Task: estimate the optB88-vdW result for strontium on the barium site (Sr(Ba)) (next to 2 Pt and 1 S) in Pt₃Ba₈S (space group R3̄m, No. 166) (with 12.5% strontium).
Answer: density of states within about 0.4 eV of the Fermi energy 0.668 states/eV per atom

Q: What does r²SCAN give for Ir substituting for Ta in TaSi2 (space group P3212) (1 in 9)?
A: The density of states within about 0.4 eV of the Fermi energy is 0.255 states/eV per atom.

Q: What does HSE give for tellurium on the phosphorus site (Te(P)) in In₄NP₂As (space group Pmm2, No. 25) (1 in every 8 substituted)?
A: The density of states within about 0.4 eV of the Fermi energy is 0.090 states/eV per atom.

Task: estimate the HSE12s result for boron on the phosphorus site (B(P)) in PdCeP (space group P6₃/mmc, No. 194) (1 in every 8 substituted).
Answer: density of states within about 0.4 eV of the Fermi energy 0.197 states/eV per atom, DOS spin polarization near EF 15.11 %, net spin magnetization integrated over the cell 7.012 Bohr magnetons and maximum local spin moment 0.980 Bohr magnetons